Calculated properties

InGaZnO4 [#10], rhodium on the gallium site, Ga and Zn ordered in rows, charge 0, spin 1, about Cs symmetry, nucleus: Rh with 5 O at 2.01 to 2.05 Å, part of the defect and with the most spin; DD-PBE0 on HSE06 geometries (remark: transition-metal guests' couplings missed their lab check; the orbital term is left out, and may be large); ¹⁰³Rh isotropic hyperfine coupling constant A_iso: 57.3 MHz; anisotropic ¹⁰³Rh hyperfine constant b (A∥ = a + 2b): 24.2 MHz